PbCdI4 in R-3m by r2SCAN+rVV10 -> lowest ω_opt(Γ) (< 0 if imaginary) 15.71 cm-1
Ba₃P in P6₃/mcm, under 4 GPa by LDA -> lowest ω_opt(Γ) (< 0 if imaginary) -57.29 cm-1